DFT results

RPBE predicts that the point defect Sn_{Al} in fcc aluminum (remark: the same calculation in PBEsol missed its lab check) has a relaxation volume of 12.6 Å³, a slope of the formation energy with tensile biaxial strain in the (111) plane of -64 meV/% and a slope of the formation energy with tensile strain under uniaxial stress along [100] of -17 meV/%. rev-vdW-DF2 on r²SCAN+rVV10 geometries predicts that one Sr atom on a free-standing pristine SnS2 monolayer with the octahedral 1T structure (remark: the same calculation in r2SCAN+rVV10 missed its lab check) has a binding energy (at its deepest site, against the free atom, positive if bound) of 4.11 eV and an energy relative to the free atom (at the transition state for passing through) of -1.69 eV. r²SCAN+rVV10 predicts that Rh substitutional at the Pt site of freestanding single-layer 1T-PtS2 (remark: not checked against measurements) has a formation energy when neutral (from fcc Rh and fcc Pt) of 0.65 eV. harmonic transition-state theory on optB88-vdW//rev-vdW-DF2 predicts that CHNH* → CH* + NH* over the Si-terminated (011) facet of PtSi (b < a < c) (remark: the same calculation in rev-vdW-DF2 missed its lab check on barriers; the surface itself rearranges) has a log10 of the backward rate constant in s⁻¹ (300 °C, per site at unit coverages) of 1.8. DFT (r2SCAN) predicts that an O atom (neighbours Ga at 1.84 Å (which has 4 O), Ga at 1.86 Å (4 O), Zn at 1.99 Å (4 O); 2.53 Å from the defect) at an O vacancy holding one H (charge -1; as H on metal; the missing O was bonded to 3 Ga and 1 Zn; nearest metals Ga at 2.0 Å, Ga at 2.2 Å, Ga at 2.4 Å, Zn at 2.4 Å and Ga at 3.0 Å) in a-InGaZnO (In:Ga:Zn = 1:3:2) (remark: such values missed their lab check; a learned potential made the glass; it may ionize in a larger cell; metals trap two of the electrons, and in HSE06 such forms are almost never as stable as charge +1; includes a lasting rearrangement of the glass) has a quadrupole coupling C_Q of ¹⁷O of 5.32 MHz and a field-gradient asymmetry η of 0.39. ωB97M-V/SMD//B3LYP-D4 predicts that the first reaction intermediate formed when the HF2⁻ ion cleaves the Ge-Si bond of Ge(SiH3)(OH)2-SiH3 (a model cluster for SiGe) in aqueous solution (no further explicit waters, etchant at 1 mol/L, associative path; at this point: adduct) has a Ge-Si Wiberg bond order (bond to the leaving group) of 0.93, an intrinsic atomic orbital charge on the central Ge of 0.91 e, an intrinsic atomic orbital charge on the leaving Si of 0.41 e and a Ge-F Wiberg bond order (new bond) of 0.37. DFT (PBEsol) gives rutile TiO2 with 4 Sc for Ti and 2 O vacancies in 8 formula units (lowest arrangement found, stress-free, space group P1, the ideal rutile cell's axes a ≤ b) (remark: the same calculation in PBEsol on the r2SCAN+rVV10 structure missed its lab check; the rutile cell is probably only metastable) an optical permittivity along a of 4.97, an optical permittivity along b of 5.36 and an optical permittivity along c of 5.41. rev-vdW-DF2//r²SCAN+rVV10 gives HfCl4 adsorbed on a full inhibitor layer of ethanol (bound by EtOH → C2H5O* + ½ H2; 5.4 per nm²), less one molecule per cell, on bare Co(0001) (1.47 nm² cell) (remark: not checked against measurements; it binds more strongly between the inhibitors; the reference layer relaxed to a lower form) a molecular adsorption energy (negative if bound) of -0.29 eV. r²SCAN+rVV10 + harmonic transition-state theory on rescaled r²SCAN geometries and vibrations predicts that F diffusing interstitially in titanium in P63/mmc, no. 194 (fastest diffusion direction, nearly isotropic, p(F2) = 1 bar, assuming a dilute solution and no compound formation) (remark: not checked against measurements; beyond the dilute limit, so only a formal value) has a log10 of the permeability in atoms/(m s) (100 °C) of 51.7, a log10 of the permeability in atoms/(m s) (400 °C) of 37.0 and a log10 of the permeability in atoms/(m s) (800 °C) of 30.3. DFT (r2SCAN) gives monoclinic (P21/c) Hf0.5Zr0.5O2 (clamped to the polar phase's (101) plane at -3% biaxial strain, in its own lowest orientation, one quasi-random Hf16Zr16O64 cell) (remark: not checked against measurements; the monoclinic phase is strongly distorted) a mean static permittivity (at fixed strain) of 25.5, a static permittivity normal to the film (at fixed strain, with its long axis at about 45° to the film's normal, its twofold axis in the film's plane and the normal within its acute angle) of 20.9, a mean optical permittivity of 4.70, a lowest principal static permittivity (at fixed strain) of 16.7, a middle principal static permittivity (at fixed strain) of 22.1 and a highest principal static permittivity (at fixed strain) of 37.6. HSE06-D3(BJ)//r²SCAN+rVV10 predicts that dicarbonyl(cyclopentadienyl)(ethyl)ruthenium adsorbed on a full inhibitor layer of acetylacetone (enol) (bound by Hacac + NH2* → C5H7O2* + NH3; 3.4 per nm²), less one molecule per cell, on amorphous Si3N4 with 4.3 NH2 and 4.3 NH per nm² (1.16 nm² cell) (remark: not checked against measurements; one patch of a glass that a learned potential made; the slab has a lower form) has a molecular adsorption energy (negative if bound) of -0.79 eV. PBE0-D3(BJ) predicts that the gas-phase reaction B(OEt)3 + HF → BF(OEt)2 + EtOH (remark: not checked against measurements) has a reaction enthalpy at 298 K of -11.6 kJ/mol and a reaction entropy at 298 K and 1 bar of 47 J/(mol K). LAK on r²SCAN geometries gives SiGe (F-43m) with 6.25% of the Ge atoms replaced by Al (1.5×10²¹ cm⁻³) (non-SOC calculation, ordered alloy host at its undoped r2SCAN lattice constants, periodic neutral impurity array) (remark: not checked against measurements) a number of free holes per dopant of 1. CCSD(T)//ωB97X-D3(BJ) predicts that dissociative electron attachment to gas-phase AsHI yielding H⁻ and AsI (remark: not checked against measurements) has a thermochemical threshold energy at 0 K of 2.00 eV. LC-ωPBE-D3(BJ)/SMD//B3LYP-D4 gives the aqueous cleavage of the Si-Si bond of SiH3-SiH3 (a cluster model of silicon) by water (helped by F⁻) (plus 3 explicit H2O, etchant conc. 1 M, proceeding associatively on a path other than the lowest found) (remark: this method missed its lab check) a Gibbs energy barrier at 25 °C (largest rise from the reactants or any minimum reached first) of 115.6 kJ/mol. PBE0-D3(BJ)//ωB97X-D3(BJ) gives the gas-phase dissociation Ir(Me-amd)(cod) → Ir(Me-amd) + cod (Me-amd: N,N'-dimethylacetamidinato, cod: 1,5-cyclooctadiene) (remark: not checked against measurements) a bond dissociation energy at 0 K of 5.10 eV.